Simulation summary

Q: What does HSE06-D3//r2SCAN+rVV10 give for Ta(NtBu)(NEt2)3 adsorbed on amorphous Al2O3 with 7.2 OH per nm² (coverage 0.45 per nm², intact) (remark: not checked against measurements; one small patch, and a learned potential made the glass; the surface is metastable, as it has a lower form; at best metastable, as a reacted form is lower in r2SCAN+rVV10)?
A: The adsorption energy (negative if bound) is -1.49 eV.

Task: estimate the RPA+rSE@PBEsol//r2SCAN+rVV10 result for HF adsorbed on fluorinated bixbyite In2O3(111), with 3.4 bridging F per nm² (coverage 0.56 per nm², intact) (remark: not checked against measurements; partly dissociated, with a bond stretched by over 18%; at best metastable, as a reacted form is lower in r2SCAN+rVV10; a bond of the surface opens).
Answer: adsorption energy (negative if bound) -0.97 eV

Task: estimate the ωB97M-V//r2SCAN+rVV10 result for Mo(NtBu)2(NMe2)2 adsorbed on hydroxylated monoclinic ZrO2(-111), with 4.5 bridging OH per nm² (not dissociated, surface concentration 0.56E14 cm-2) (remark: not checked against measurements; a bond of the surface opens).
Answer: adsorption energy (negative if bound) -2.41 eV

Task: estimate the rev-vdW-DF2 result for F(ads) on Rh(111) predosed with I to 4.0 atoms per nm² (simulation cell of 1.01 nm² in the surface plane) (remark: this method missed its lab check on clean surfaces).
Answer: adsorption energy E$_{ads}$ (negative = bound) -3.81 eV and weakening of adsorption relative to the clean surface (positive if weaker) -0.04 eV